Calculated properties

- baddeleyite-type hafnia, complex formed by an Al-on-Hf substitution and a S-on-O substitution: HSE (remark: a level of Al_Hf–S_O may be missing) metastable (+4/+3) level relative to the valence band maximum 0.17 eV, metastable (+4/+3) level's depth below the conduction band minimum 5.52 eV, metastable (+3/+2) level relative to the valence band maximum 3.48 eV, metastable (+3/+2) level's depth below the conduction band minimum 2.21 eV, metastable (+2/+1) level relative to the valence band maximum 1.61 eV, metastable (+2/+1) level's depth below the conduction band minimum 4.08 eV